First-principles data

78.8SnO2-18.2Al2O3-3In2O3 glass (mol%) was studied in r2SCAN with HSE06's shift (remark: a learned potential made the glass), where its refractive index at 633 nm equals 1.969.